We ran DFT-r2SCAN on substitutional Tl on Ge or Si sites at the Si0.5Ge0.5/Si(111) interface (1.95 x 10^14 cm^-2) (remark: the alloy is an ordered stand-in) and found that its solute energy relative to the main interface site (substituted for Ge, second atomic layer on the Si0.5Ge0.5 side) is 0.03 eV, its solute energy relative to the main interface site (substituted for Si, second atomic layer on the Si0.5Ge0.5 side) is 0.00 eV, its substitutional impurity energy on the germanium site in the bulk region of Si0.5Ge0.5, referenced to the principal interface site is 0.00 eV and its substitutional impurity energy on the silicon site in the bulk region of Si0.5Ge0.5, referenced to the principal interface site is -0.04 eV. When Cl as an interstitial at the interface of NiSi0.5Ge0.5(010) on Si0.5Ge0.5(001) (1.62×10¹⁴ per cm²) is calculated with DFT-r2SCAN (remark: a lone dopant may differ; an idealized interface; this method failed its lab check), the interstitial energy in the Si0.5Ge0.5 interior with respect to the main interface site is 1.63 eV, the E_rel of the interface interstitial vs. the main interface site is 0.00 eV and the interstitial energy in the NiSi0.5Ge0.5 interior with respect to the main interface site is 2.78 eV. When S_Si at the β-Si3N4/Si(111) interface (1.95 x 10^14 cm^-2) is calculated with DFT-r2SCAN (remark: another sort of site lies lower; a lone dopant may differ; an idealized interface; this method failed its lab check), the E_bulk − E_interface for a substitutional dopant on the Si site of β-Si3N4, with E_interface taken at the main interface site is 7.85 eV and the E_bulk − E_interface for a substitutional dopant on the N site of β-Si3N4, with E_interface taken at the main interface site is 3.08 eV. We ran DFT-HSE06 on interstitially incorporated O at the boundary between C49-TiSi2(010) and the Si(001) substrate (1.69 x 10^14 cm^-2) (remark: another sort of site lies lower; the contact is strongly strained; an idealized interface; the same calculation in r2SCAN failed its lab check) and found that its energy of an interstitial in bulk Si relative to the main interface site is 0.84 eV, its E_rel of the interface interstitial vs. the main interface site is 0.00 eV and its relative energy of the interstitial in the interior of C49-TiSi2, with the main interface site as zero is 3.28 eV. We ran DFT-HSE06 on H in an interstitial site at the interface between NiSi(001) and the Si(001) substrate (1.12 x 10^14 cm^-2) (remark: the contact is strongly strained; an idealized interface; the same calculation in r2SCAN failed its lab check) and found that its energy of an interstitial in bulk Si relative to the main interface site is 1.86 eV, its E_rel of the interface interstitial vs. the main interface site is 0.00 eV and its interstitial energy in the NiSi interior with respect to the main interface site is 1.06 eV. When B_Si substitutional defect at the Ti3SiC2(0001)//4H-SiC(0001) interface (3.05 x 10^14 cm^-2) is calculated with DFT-HSE06 (remark: a lone dopant may differ; an idealized interface; the same calculation in r2SCAN failed its lab check on Si and Ge), the E(X_Si, interior of 4H-SiC) − E(X, main interface site) is 2.04 eV, the ΔE for Si-site substitution in atomic layer 3 of 4H-SiC, relative to the main interface site is 1.01 eV, the E(Si site, 1st atomic layer of 4H-SiC) − E(main interface site) is 0.00 eV and the substitutional impurity energy on the silicon site in the bulk region of Ti3SiC2, referenced to the principal interface site is 1.21 eV. We ran DFT-r2SCAN on hydrogen in an interstitial site at the Si0.5Ge0.5(001)/C49-TiSi2(010) interface (1.62 x 10^14 cm^-2) (remark: an idealized interface; this method failed its lab check) and found that its interstitial energy in the Si0.5Ge0.5 interior with respect to the main interface site is 1.75 eV, its E_rel of the interface interstitial vs. the main interface site is 0.00 eV and its relative energy of the interstitial in the interior of C49-TiSi2, with the main interface site as zero is 1.05 eV. When C49-TiSi2(010)/Si(001) interface with Te substituted for Si (1.69 x 10^14 cm^-2) is calculated with DFT-r2SCAN (remark: the contact is strongly strained; a lone dopant may differ; an idealized interface; this method failed its lab check), the energy on the substitutional site in the interior of Si relative to the main interface site is 2.59 eV, the energy at the substitutional site in the sixth Si atomic layer relative to the main interface site is 2.62 eV, the energy change on moving the impurity from the main interface site to a substitutional site in the third atomic layer of Si is 1.76 eV, the energy on the substitutional site in the first atomic layer of Si relative to the main interface site is 0.94 eV, the relative energy of the impurity substituting for Si in the first C49-TiSi2 atomic layer, referenced to the main interface site is 0.00 eV and the ΔE(X_Si, bulk C49-TiSi2), referenced to the main interface site is 3.40 eV. When Bi in place of Si at the interface of CoSi2(001) on Si(001), sevenfold (1.69×10¹⁴ per cm²) is calculated with DFT-r2SCAN (remark: the contact is strongly strained; an idealized interface; this method failed its lab check), the solute energy relative to the main interface site (substituted for Si, second atomic layer on the CoSi2 side) is 0.17 eV and the substitutional impurity energy on the silicon site in the bulk region of CoSi2, referenced to the principal interface site is 1.84 eV. We ran DFT-r2SCAN on carbon substituted for nitrogen at the interface of In0.25Ga0.75N grown on GaN(0001) (2.85 x 10^14 cm^-2) and found that its substitutional impurity energy on the nitrogen site in the bulk region of GaN, referenced to the principal interface site is 0.20 eV, its energy at the N site in the sixth atomic layer of GaN relative to the main interface site is 0.20 eV, its relative energy E_rel at the nitrogen site in the 4th atomic plane of GaN (main interface site as reference) is 0.20 eV, its solute energy relative to the main interface site (substituted for N, second atomic layer on the GaN side) is 0.13 eV, its relative energy E_rel at the nitrogen site in the 1st atomic plane of In0.25Ga0.75N (main interface site taken as zero) is 0.00 eV and its substitutional impurity energy on the nitrogen site in the bulk region of In0.25Ga0.75N, referenced to the principal interface site is 0.00 eV. When WSi2(110)/Si(001) interface with As substituted for Si (1.12 x 10^14 cm^-2) is calculated with DFT-HSE06 (remark: a nearly equal site gives another shift; an idealized interface; the same calculation in r2SCAN failed its lab check), the energy on the substitutional site in the interior of Si relative to the main interface site is 0.85 eV, the energy change on moving the impurity from the main interface site to a substitutional site in the third atomic layer of Si is 0.10 eV, the ΔE (substituting for Si in Si atomic layer 2, relative to the main interface site) is 0.00 eV, the energy on the substitutional site in the first atomic layer of Si relative to the main interface site is 0.14 eV and the substitutional impurity energy on the silicon site in the bulk region of WSi2, referenced to the principal interface site is 1.42 eV. When oxygen substituted for nitrogen at the interface of Al0.25Ga0.75N grown on GaN(0001) (2.85 x 10^14 cm^-2) is calculated with DFT-r2SCAN, the substitutional impurity energy on the nitrogen site in the bulk region of GaN, referenced to the principal interface site is -0.03 eV, the energy at the N site in the sixth atomic layer of GaN relative to the main interface site is -0.01 eV, the relative energy E_rel at the nitrogen site in the 4th atomic plane of GaN (main interface site as reference) is 0.00 eV, the solute energy relative to the main interface site (substituted for N, second atomic layer on the GaN side) is 0.01 eV, the relative energy E_rel at the nitrogen site in the 1st atomic plane of Al0.25Ga0.75N (main interface site taken as zero) is 0.02 eV and the substitutional impurity energy on the nitrogen site in the bulk region of Al0.25Ga0.75N, referenced to the principal interface site is -0.01 eV.